PbTiO3 (space group R-3c) was studied in HSE06, where its strong-absorption edge at α = 10 × 10⁴ cm⁻¹ equals 4.078 eV, its reflectivity at 589 nm equals 19.67 %, its index of refraction at 589 nm equals 2.594, its extinction coefficient at 589 nm equals 0.000, its index of refraction at 193 nm equals 2.637 and its extinction coefficient at 193 nm equals 1.706. Experiment gives PbTiO3 (tetragonal, P4mm) a refractive index of 2.75 (at 589 nm).
SrSnO3 (space group Imma) (biaxial ε_∥ = +1%, (100) plane) was studied in HSE06, where its strong-absorption edge at α = 10 × 10⁴ cm⁻¹ equals 4.761 eV, its reflectivity at 589 nm equals 9.669 %, its index of refraction at 589 nm equals 1.903, its extinction coefficient at 589 nm equals 0.000, its index of refraction at 193 nm equals 2.087 and its extinction coefficient at 193 nm equals 0.252.
Within HSE06, KBiTi2O6 (space group R3) is found to have a strong-absorption edge at α = 10 × 10⁴ cm⁻¹ of 4.599 eV, a reflectivity at 589 nm of 15.28 %, an index of refraction at 589 nm of 2.283, an extinction coefficient at 589 nm of 0.000, an index of refraction at 193 nm of 2.344 and an extinction coefficient at 193 nm of 1.579.
Y2Sc2InN5 (space group Immm) was studied in PBEsol, where its strong-absorption edge at α = 10 × 10⁴ cm⁻¹ equals 1.671 eV, its reflectivity at 589 nm equals 35.38 %, its index of refraction at 589 nm equals 3.662, its extinction coefficient at 589 nm equals 0.968, its index of refraction at 193 nm equals 2.069 and its extinction coefficient at 193 nm equals 1.815.
BiVO4 (space group Cmcm) was studied in HSE06, where its strong-absorption edge at α = 10 × 10⁴ cm⁻¹ equals 3.768 eV, its reflectivity at 589 nm equals 14.88 %, its index of refraction at 589 nm equals 2.256, its extinction coefficient at 589 nm equals 0.000, its index of refraction at 193 nm equals 2.357 and its extinction coefficient at 193 nm equals 1.206. Measurements on BiVO4 (phase not stated) find a refractive index of 2.45 (at 670 nm, mean index).
Na2MnSnS4 (space group I-4) was studied in DD-PBE0 (remark: doubtful: the result may have an error that comes from the set-up or the analysis), where its strong-absorption edge at α = 10 × 10⁴ cm⁻¹ equals 2.932 eV.
LiBa4Bi3O12 (space group Im-3m) was studied in HSE06, where its strong-absorption edge at α = 10 × 10⁴ cm⁻¹ equals 3.753 eV, its reflectivity at 589 nm equals 13.33 %, its index of refraction at 589 nm equals 2.150, its extinction coefficient at 589 nm equals 0.002, its index of refraction at 193 nm equals 2.128 and its extinction coefficient at 193 nm equals 0.444.
Within HSE06, Mg2Ti2Ir2InAl (space group P-4m2) (-1% biaxial strain in the (001) plane) is found to have a strong-absorption edge at α = 10 × 10⁴ cm⁻¹ of 1.926 eV, a reflectivity at 589 nm of 49.48 %, an index of refraction at 589 nm of 5.535, an extinction coefficient at 589 nm of 1.059, an index of refraction at 193 nm of 2.048 and an extinction coefficient at 193 nm of 2.653.
Cu2HgSnS4 (space group I-42m) (at p = 8 GPa) was studied in r2SCAN, where its strong-absorption edge at α = 10 × 10⁴ cm⁻¹ equals 1.688 eV, its reflectivity at 589 nm equals 29.07 %, its index of refraction at 589 nm equals 2.986, its extinction coefficient at 589 nm equals 0.976, its index of refraction at 193 nm equals 2.098 and its extinction coefficient at 193 nm equals 1.673.
ZrS2O6 (space group P-3m1) was studied in rev-vdW-DF2, where its strong-absorption edge at α = 10 × 10⁴ cm⁻¹ equals 4.437 eV, its reflectivity at 589 nm equals 11.46 %, its index of refraction at 589 nm equals 2.024, its extinction coefficient at 589 nm equals 0.000, its index of refraction at 193 nm equals 1.721 and its extinction coefficient at 193 nm equals 1.183.
Within HSE06, Ca3N2 (space group P6_3/mmc) is found to have a strong-absorption edge at α = 10 × 10⁴ cm⁻¹ of 3.132 eV, a reflectivity at 589 nm of 16.35 %, an index of refraction at 589 nm of 2.358, an extinction coefficient at 589 nm of 0.000, an index of refraction at 193 nm of 1.242 and an extinction coefficient at 193 nm of 0.946.
Within PBEsol, BaAg2SnSe3Te (space group P1) (biaxial ε_∥ = -1%, (001) plane) is found to have a strong-absorption edge at α = 10 × 10⁴ cm⁻¹ of 1.582 eV, a reflectivity at 589 nm of 38.08 %, an index of refraction at 589 nm of 3.924, an extinction coefficient at 589 nm of 1.051, an index of refraction at 193 nm of 1.416 and an extinction coefficient at 193 nm of 2.005.
Within mBJ, CdTiO3 (space group Pnma) is found to have a strong-absorption edge at α = 10 × 10⁴ cm⁻¹ of 3.501 eV, a reflectivity at 589 nm of 17.30 %, an index of refraction at 589 nm of 2.424, an extinction coefficient at 589 nm of 0.000, an index of refraction at 193 nm of 1.818 and an extinction coefficient at 193 nm of 1.215.
Within LDA, AgYS2 (space group R3m) is found to have a strong-absorption edge at α = 10 × 10⁴ cm⁻¹ of 2.402 eV, a reflectivity at 589 nm of 30.43 %, an index of refraction at 589 nm of 3.460, an extinction coefficient at 589 nm of 0.049, an index of refraction at 193 nm of 1.669 and an extinction coefficient at 193 nm of 1.840.
Within r2SCAN, SrCuSeF (space group P4/nmm) (biaxial ε_∥ = +0.75%, (001) plane) is found to have a strong-absorption edge at α = 10 × 10⁴ cm⁻¹ of 2.954 eV, a reflectivity at 589 nm of 20.35 %, an index of refraction at 589 nm of 2.640, an extinction coefficient at 589 nm of 0.099, an index of refraction at 193 nm of 2.858 and an extinction coefficient at 193 nm of 1.209.
Within TM, SrPbMgH6 (space group P3m1) (+2.4% shear, axes [0001] and [1-100]) is found to have a strong-absorption edge at α = 10 × 10⁴ cm⁻¹ of 3.006 eV, a reflectivity at 589 nm of 24.84 %, an index of refraction at 589 nm of 2.987, an extinction coefficient at 589 nm of 0.000, an index of refraction at 193 nm of 1.533 and an extinction coefficient at 193 nm of 1.703.
Within HSE06, AuRhO2 (space group R-3m) (+5.4% shear, axes [1-100] and [0001]) is found to have a strong-absorption edge at α = 10 × 10⁴ cm⁻¹ of 2.607 eV, a reflectivity at 589 nm of 26.86 %, an index of refraction at 589 nm of 3.152, an extinction coefficient at 589 nm of 0.000 and an index of refraction at 193 nm of 1.777.
Within HSE06, FrKGaAgCl6 (space group F-43m) (on the lattice of FrKScAgCl6) is found to have a strong-absorption edge at α = 10 × 10⁴ cm⁻¹ of 4.742 eV, a reflectivity at 589 nm of 8.230 %, an index of refraction at 589 nm of 1.805, an extinction coefficient at 589 nm of 0.000, an index of refraction at 193 nm of 1.962 and an extinction coefficient at 193 nm of 0.444.
Sc2MnTeO8 (space group Cmmm) (spins ferromagnetic) was studied in LDA, where its strong-absorption edge at α = 10 × 10⁴ cm⁻¹ equals 2.475 eV, its reflectivity at 589 nm equals 21.44 %, its index of refraction at 589 nm equals 2.701, its extinction coefficient at 589 nm equals 0.236, its index of refraction at 193 nm equals 1.841 and its extinction coefficient at 193 nm equals 1.200.
Within M08-HX, CuSbS2 (space group Pnma) (at p = 3 GPa) is found to have a strong-absorption edge at α = 10 × 10⁴ cm⁻¹ of 4.658 eV, a reflectivity at 589 nm of 23.07 %, an index of refraction at 589 nm of 2.848, an extinction coefficient at 589 nm of 0.000, an index of refraction at 193 nm of 3.016 and an extinction coefficient at 193 nm of 2.125.
Zn5HgSe6 (space group P1) was studied in PBEsol, where its strong-absorption edge at α = 10 × 10⁴ cm⁻¹ equals 2.120 eV, its reflectivity at 589 nm equals 37.14 %, its index of refraction at 589 nm equals 4.069, its extinction coefficient at 589 nm equals 0.446, its index of refraction at 193 nm equals 1.557 and its extinction coefficient at 193 nm equals 2.251.
Within DD-RSH-CAM, SbSeBr (space group P3m1) is found to have a strong-absorption edge at α = 10 × 10⁴ cm⁻¹ of 2.235 eV, a reflectivity at 589 nm of 33.86 %, an index of refraction at 589 nm of 3.741, an extinction coefficient at 589 nm of 0.384, an index of refraction at 193 nm of 0.824 and an extinction coefficient at 193 nm of 2.138.
Within mBJ, GeZrO3 (space group Pm-3m) is found to have a strong-absorption edge at α = 10 × 10⁴ cm⁻¹ of 3.233 eV, a reflectivity at 589 nm of 21.87 %, an index of refraction at 589 nm of 2.757, an extinction coefficient at 589 nm of 0.000, an index of refraction at 193 nm of 1.559 and an extinction coefficient at 193 nm of 1.800.
Within HSE06, wolframite InTaO4 (biaxial ε_∥ = +1%, (010) plane) is found to have a strong-absorption edge at α = 10 × 10⁴ cm⁻¹ of 5.620 eV, a reflectivity at 589 nm of 12.27 %, an index of refraction at 589 nm of 2.078, an extinction coefficient at 589 nm of 0.000, an index of refraction at 193 nm of 3.112 and an extinction coefficient at 193 nm of 0.860.